First-principles data

With r²SCAN, we obtain for tetragonal La3Pd2Si2N3 (I4/mmm, No. 139) a wavelength of the dip in reflectivity of 630 nm and a reflectivity at the dip of 23 %.